Task: estimate the ωB97X-D3(BJ) result for gaseous Hthd (name: 2,2,6,6-tetramethyl-3,5-heptanedione (enol)).
Answer: C-H bond length (min.) 1.086 Å, largest bond distance r(C–H) 1.102 Å, shortest C–C bond distance 1.372 Å, max. bond length d(C-C) 1.541 Å, C-O bond length (min.) 1.244 Å and largest bond distance r(C–O) 1.326 Å

Task: estimate the ωB97X-D3(BJ) result for gaseous CF3CF2CH3⁺ (doublet, cation of: 1,1,1,2,2-pentafluoropropane).
Answer: C-H bond length (min.) 1.089 Å, largest bond distance r(C–H) 1.100 Å, shortest C–C bond distance 1.481 Å, max. bond length d(C-C) 2.116 Å and d(C-F) 1.287 Å